Simulation summary

cubic TiCuCoAl in F-43m, cubic / HSE (remark: doubtful: a missing or small moment may come from starting with too little spin, or none) / softest optical mode frequency at q = 0 (negative if unstable) 100.8 cm^-1
δ′-niobium(III) nitride in P6_3/mmc, hexagonal, -1.5% uniaxial strain along [1-100] / CHGNet 0.3.0 (machine-learned potential) / softest optical mode frequency at q = 0 (negative if unstable) 83.61 cm^-1
Cu4MnSe4 in I-42m / PET-OMat-S (machine-learned potential) / softest optical mode frequency at q = 0 (negative if unstable) 63.13 cm^-1
orthorhombic ScInN2 in Amm2, orthorhombic / PET-OMAD-S (machine-learned potential) / softest optical mode frequency at q = 0 (negative if unstable) 120.8 cm^-1